When a (010)-oriented orthorhombic FeNi5 surface (Cmmm) (5.2 Å slab) is calculated with PBEsol+DMFT, the largest local d moment surviving at long times in the paramagnet is 2.417 Bohr magnetons and the largest instantaneous d-shell magnetic moment is 2.669 Bohr magnetons.
We ran DFT-r2SCAN on the (010) surface of Ir2Sn3 (C2/c) (12.0 Å film) and found that its mean density of states in a window of roughly ±0.2 eV centred on E_F is 0.345 states/eV per atom.
When a (11-20)-oriented rhombohedral Ag6Cu surface (R-3) (7.5 Å slab) is calculated with DFT-PBEsol, the surface energy per unit area is 1.2 J m⁻².
When tetragonal HfTiGa4Al6 (I-42m) is calculated with optPBE-vdW (remark: doubtful: it includes the strain energy of another functional's geometry), the mixing energy relative to HfGa2Al3 and TiGa2Al3 in the P-4m2 structure is 4.532 meV per atom.
When Zn substituting for Al (4-fold site) in La2Pt4Al3Sn (P-4m2) (16.7% Zn) is calculated with DFT-r2SCAN, the mean density of states in a window of roughly ±0.4 eV centred on E_F is 0.529 states/eV per atom.
When a (010)-oriented orthorhombic Au5Cu surface (Amm2) (4.3 Å slab) is calculated with DFT-r2SCAN, the surface energy per unit area is 1.1 J m⁻².
We ran DFT-HSE06 on a film with its surfaces parallel to the (101) planes of Sr2Sb2Te (≈12-Å-thick layer with the outermost Sb substituted by Bi, indices in the ordered crystal's lattice basis) and found that its theoretical smallest direct gap is 0.536 eV.
When Bi_Hg (site 2 of 2) in trigonal MgHgZnS3 (P3m1) (1 out of 8) is calculated with DFT (LDA) (remark: doubtful: the moment doesn't fit the electron count, so bands are partly filled on this k-mesh), the total spin moment m_s of the cell is 0.555 Bohr magnetons and the highest spin moment of any atom is 0.033 Bohr magnetons.
We ran vdW-DF-cx on rhombohedral GaAl4AsSb4 (R3m) (remark: doubtful: it includes the strain energy of another functional's geometry) and found that its formation energy from the elements is -0.1 eV atom⁻¹.
When orthorhombic SrCaInN (Cmcm) is calculated with r²SCAN+SOC, the formation energy from the elements is -0.8 eV atom⁻¹.
When Si_Ga (next to 8 Ga, 2 Mg and 2 Zn) in tetragonal ordered Mg0.5Zn0.5Ga3 (P4/mmm) (1 out of 24) is calculated with DFT-HSE06, the energy of substitution is 0.8 eV.
We ran DFT-PBEsol on Sr3MnNi2O9 (P-3m1) (remark: doubtful) and found that its mean atomic volume is 11 A^3/atom.
We ran DFT-PBEsol on the (100) surface of Sr2FeReO6 (I4/m) (11.0 Å film) (remark: doubtful) and found that its mean density of states in a window of roughly ±0.2 eV centred on E_F is 0.278 states/eV per atom, its spin polarisation of the electronic states near the Fermi level is -96.92 % and its highest spin moment of any atom is 3.264 Bohr magnetons.
When neutral Sr_i in trigonal SrMnTeO6 (P312) (simulation box of 27 atoms) is calculated with DFT-PBEsol, the theoretical E_gap (HOMO-LUMO) is 0.000 eV.
We ran DFT (LDA) on Se_C (site 3 of 3) in monoclinic AgC4N3 (silver tricyanomethanide) (Cm) (1 out of 16) (remark: doubtful: it includes the strain energy of another functional's geometry) and found that its energy of substitution is 1.7 eV.
We ran DFT-PBEsol on the (100) surface of Mn2B (I4/mcm) (5.0 Å film) and found that its work function φ is 3.7 eV.